interstitial H near the interface of SiO2 on Si0.75Ge0.25(110) strained to Si, 5.2 Å into the amorphous SiO2 from interface 2, bonded to 1 O at charge +1, bonded to 1 Si at charge -1 | r2SCAN (remark: one site in one model; one charge is only metastable; its depth differs with its charge; the same calculation in HSE06 missed its lab check) | defect transition level (+1/0) above E_V of Si₀.₇₅Ge₀.₂₅: 1.32 eV | defect transition level (+1/-1) above E_V of Si₀.₇₅Ge₀.₂₅: 0.70 eV
interstitial H near the interface of pseudomorphic Si0.75Ge0.25 on Si(001), 8.3 Å into the Si0.75Ge0.25 from interface 1, bonded to 2 Si at charge +1, bonded to 1 Si at charge -1 | r2SCAN (remark: one site in one model; the same calculation in HSE06 missed its lab check) | defect transition level (+1/-1) above E_V of Si₀.₇₅Ge₀.₂₅: 0.25 eV
interstitial H atom close to the interface of HfO₂/SiO₂ with Si₀.₇₅Ge₀.₂₅(001) pseudomorphically strained to Si, 0.6 Å into the amorphous SiO2 from interface 4, the lower (001) face of Si0.75Ge0.25 against SiO2, bonded to 2 Si at charge +1, bonded to 1 Si at charge -1 | r2SCAN (remark: one site in one model; a lower state of another sort isn't counted; its depth differs with its charge; the same calculation in HSE06 missed its lab check) | defect transition level (+1/0) above E_V of Si₀.₇₅Ge₀.₂₅: 0.41 eV